Within r²SCAN, Al3 As1 Bi4 In2 [R3m] is found to have a shear modulus (Hill average) of 23.10 GPa, a Young's modulus (Hill average) of 59.03 GPa, an elastic constant C11 of 78.80 GPa, an elastic constant C12 of 29.66 GPa, an elastic constant C13 of 23.72 GPa and an elastic constant C33 of 86.59 GPa. Within PET-OMat-S (machine-learned potential), Fe2 In1 [P-3m1] is found to have a shear modulus (Hill average) of 50.10 GPa, a Young's modulus (Hill average) of 131.6 GPa, an elastic constant C11 of 216.9 GPa, an elastic constant C12 of 79.03 GPa, an elastic constant C13 of 59.38 GPa and an elastic constant C33 of 230.8 GPa. Hg4S2SeTe [I-42m] was studied in PET-MAD-S 1.6 (machine-learned potential), where its shear modulus (Hill average) equals 13.16 GPa, its Young's modulus (Hill average) equals 36.19 GPa, its elastic constant C11 equals 57.57 GPa, its elastic constant C12 equals 43.70 GPa, its elastic constant C13 equals 43.49 GPa and its elastic constant C33 equals 56.85 GPa. Within PET-OMat-S (machine-learned potential), Fe1 In1 Y3 [Pm-3m] is found to have a shear modulus (Hill average) of 16.32 GPa, a Young's modulus (Hill average) of 44.12 GPa, an elastic constant C11 of 83.63 GPa, an elastic constant C12 of 32.70 GPa, an elastic constant C44 of 12.02 GPa and a Poisson's ratio (Hill average) of 0.352. Ge1 Li2 S4 Sn1 [Cm] was studied in PET-OMat-S (machine-learned potential), where its shear modulus (Hill average) equals 16.16 GPa, its Young's modulus (Hill average) equals 40.58 GPa, its Poisson's ratio (Hill average) equals 0.256, its longitudinal speed of sound in a polycrystal equals 3.956 km/s, its transverse speed of sound in a polycrystal equals 2.267 km/s and its elastic Debye temperature equals 267.5 K. Bi1 Cu2 La1 O4 [P-3m1] was studied in SevenNet-l3i5 (machine-learned potential), where its shear modulus (Hill average) equals 22.51 GPa, its Young's modulus (Hill average) equals 63.08 GPa, its elastic constant C11 equals 138.9 GPa, its elastic constant C12 equals 70.73 GPa, its elastic constant C13 equals 87.62 GPa and its elastic constant C33 equals 223.7 GPa. GaBiSe2 [C2/c] was studied in MACE-MPA-0 (machine-learned potential), where its shear modulus (Hill average) equals 12.08 GPa, its Young's modulus (Hill average) equals 33.84 GPa, its highest zone-centre vibration of the computed cell equals 203.8 cm⁻¹, its Poisson's ratio (Hill average) equals 0.400, its longitudinal speed of sound in a polycrystal equals 3.250 km/s and its transverse speed of sound in a polycrystal equals 1.325 km/s. Ba1 Ca5 O6 [C2/m] was studied in rigid-ion Morse (force field), where its shear modulus (Hill average) equals 54.73 GPa, its Young's modulus (Hill average) equals 139.0 GPa, its Poisson's ratio (Hill average) equals 0.270, its longitudinal speed of sound in a polycrystal equals 6.521 km/s, its transverse speed of sound in a polycrystal equals 3.661 km/s and its elastic Debye temperature equals 495.2 K. Within PET-OMAD-S (machine-learned potential), N6 W1 Zr3 [Cmc21] is found to have a shear modulus (Hill average) of 82.57 GPa, a Young's modulus (Hill average) of 215.8 GPa, a Poisson's ratio (Hill average) of 0.307, a longitudinal speed of sound in a polycrystal of 6.340 km/s, a transverse speed of sound in a polycrystal of 3.347 km/s and an elastic Debye temperature of 483.9 K. F8 Sr1 Y2 [P4/mmm] was studied in r²SCAN, where its shear modulus (Hill average) equals 40.40 GPa, its Young's modulus (Hill average) equals 102.3 GPa, its elastic constant C11 equals 158.5 GPa, its elastic constant C12 equals 52.96 GPa and its elastic constant C13 equals 35.00 GPa. Cu2 S1 Si1 Te3 Zn1 [Pc] was studied in MACE-MPA-0 (machine-learned potential), where its shear modulus (Hill average) equals 20.82 GPa, its Young's modulus (Hill average) equals 55.06 GPa, its Poisson's ratio (Hill average) equals 0.322, its longitudinal speed of sound in a polycrystal equals 3.894 km/s, its transverse speed of sound in a polycrystal equals 1.995 km/s and its elastic Debye temperature equals 226.9 K. Within MACE-MPA-0 (machine-learned potential), Au1 In1 Sn1 [I4/mmm] is found to have a shear modulus (Hill average) of 5.98 GPa, a Young's modulus (Hill average) of 17.31 GPa, an elastic constant C11 of 63.17 GPa, an elastic constant C12 of 53.70 GPa, an elastic constant C13 of 45.48 GPa and an elastic constant C33 of 83.19 GPa. Within EAM (force field), Zr2Co2Ni [Immm] is found to have a shear modulus (Hill average) of 39.26 GPa, a Young's modulus (Hill average) of 108.0 GPa, a Poisson's ratio (Hill average) of 0.376, a longitudinal speed of sound in a polycrystal of 4.997 km/s, a transverse speed of sound in a polycrystal of 2.228 km/s and an elastic Debye temperature of 303.0 K. Within PET-OMAD-S (machine-learned potential), Mo1 Zr7 [P4/mmm] is found to have a shear modulus (Hill average) of 14.60 GPa, a Young's modulus (Hill average) of 41.60 GPa, an elastic constant C11 of 115.4 GPa, an elastic constant C12 of 88.67 GPa, an elastic constant C13 of 80.96 GPa and an elastic constant C33 of 100.0 GPa. Hg3 S1 Te4 Zn2 [R3m] was studied in PET-OMAD-S (machine-learned potential), where its shear modulus (Hill average) equals 13.50 GPa, its Young's modulus (Hill average) equals 36.82 GPa, its elastic constant C11 equals 60.72 GPa, its elastic constant C12 equals 34.46 GPa, its elastic constant C13 equals 33.61 GPa and its elastic constant C33 equals 85.90 GPa. Lu3CuO6 [P-1] was studied in MACE-MPA-0 (machine-learned potential), where its shear modulus (Hill average) equals 65.57 GPa, its Young's modulus (Hill average) equals 172.5 GPa, its Poisson's ratio (Hill average) equals 0.315, its longitudinal speed of sound in a polycrystal equals 5.140 km/s, its transverse speed of sound in a polycrystal equals 2.669 km/s and its elastic Debye temperature equals 384.8 K.